Calculated properties

orthorhombic yttrium zirconium bismuth antimonide (Y2Zr2BiSb) [Cmcm, orthorhombic] / DFT (r2SCAN) / N(E) within ~0.4 eV of EF: 0.903 states/eV per atom / enthalpy of mixing ΔH_mix from the I4/mmm end members YZrSb and YZrBi: 2.619 meV atom⁻¹
cubic Nb-Fe compound NbFe2 [Fd-3m, cubic], neutral niobium on the iron site, 24-atom supercell / hybrid DFT (HSE06) / N(E) within ~0.4 eV of EF: 0.573 states/eV per atom / degree of spin polarisation around EF: 50.37 % / net spin magnetization integrated over the cell: 37.79 Bohr magnetons / largest local spin magnetic moment μ_spin: 3.017 Bohr magnetons
tetragonal BeZnGe2As4 [I-4, tetragonal], (100) surface plane, film thickness 11.0 Å / HISS / calculated Eg^dir: 1.637 eV
tetragonal Ca-Y-Rh compound CaYRh2 [P4/mmm, tetragonal] / PET-OMat-S (machine-learned potential) / mean atomic volume: 20 A^3/atom
PuAl2 [Fd-3m], Hf substituting for Pu, 1 in 16 / DFT (r2SCAN) (remark: doubtful: the cell isn't fully relaxed) / net spin magnetization integrated over the cell: 5.998 Bohr magnetons / largest local spin magnetic moment μ_spin: 5.141 Bohr magnetons
rhombohedral Sb2Se2Te [R3m, rhombohedral], rhenium substitutional on antimony (next to 6 Se), 25% Re doping / r²SCAN+rVV10 (remark: doubtful) / net spin magnetization integrated over the cell: 0.167 Bohr magnetons / largest local spin magnetic moment μ_spin: 0.135 Bohr magnetons
BaCuAsS4 [I-4], Se substituting for S, 3.12% Se / DFT-PBEsol / calculated widest band gap in the vicinity of the Fermi level: 0.950 eV / calculated HOMO-LUMO gap: 0.950 eV
orthorhombic Cr-Co compound CrCo [Pmma, orthorhombic], (001) surface plane, film thickness 12.9 Å / DFT (r2SCAN) / nearest-neighbor distance averaged over all atoms: 2.394 Å / separation of the film's two opposite outermost atomic planes: 11.21 Å / shortest interatomic distance: 2.343 Å
tetragonal Cr-Ni compound CrNi3 [P4/mmm, tetragonal] / DFT-PBEsol / N(E) within ~0.4 eV of EF: 1.453 states/eV per atom
rhombohedral rhodium indium gallium sulfide (Rh3InGaS2) [R-3m, rhombohedral] / PET-OMat-S (machine-learned potential) / formation energy from the elements: -0.5 eV atom⁻¹
monoclinic MgZn2Al3Sb3Te3 [Cm, monoclinic] / DFT (r2SCAN) / enthalpy of mixing ΔH_mix from the R3m end members ZnAlSbTe and MgAlSbTe: 1.914 meV atom⁻¹
monoclinic molybdenum diphosphide (MoP2) [P2_1, monoclinic] / DFT (LDA) / N(E) within ~0.4 eV of EF: 0.186 states/eV per atom
triclinic Fe-Co-Ni compound Fe5CoNi2 [P1, triclinic], two solute atoms near each other / HSEsol (remark: doubtful: it includes the strain energy of another functional's geometry) / pair interaction energy (negative = attractive): 0.367 eV
tetragonal Pb3Sn2SeTe4 [I4/mmm, tetragonal], (100) surface plane, film thickness 8.9 Å / DFT (LDA) / electron affinity (EA): 4.4 eV
rhombohedral manganese chromium iron oxide (Mn2Cr3FeO8) [R-3m, rhombohedral], neutral manganese monovacancy, 28-atom supercell / vdW-DF-cx / largest local spin magnetic moment μ_spin: 4.265 Bohr magnetons
rhombohedral Ti-Co-Al compound Ti2CoAl [R3m, rhombohedral], (11-20) surface plane, film thickness 5.7 Å / DFT-PBEsol / surface energy γ: 1.8 J/m^2